Computed values

At the DFT (PBEsol) level, La3GaN (R-3c) shows an energy of formation of -0.86 eV/atom.
At the DFT (PBEsol) level, LaPt3Cd4 (P4/mmm) shows an energy of formation of -0.47 eV/atom.
At the r2SCAN+rVV10 level, rhombohedral F6 Hg1 Pd1 (R-3) shows an energy of formation of -1.56 eV/atom.
At the vdW-DF-cx level, monoclinic Cl2 Cs2 H1 I3 (C2/m) shows an energy of formation of -1.09 eV/atom.